Calculated properties

Within HISS, O vacancy with 2 added H atoms near the monoclinic HfO₂(001)/amorphous SiO₂ interface (at a depth of 1.5 Å in monoclinic HfO₂ from interface 1) (remark: one site in one model; the passivant doesn't stay bonded at the defect; includes a wider rearrangement of the stack; its depth differs with its charge; the same calculation in HSE06 missed its lab check) is found to have an Et − EV (+4/+2, m-HfO₂) of 2.75 eV.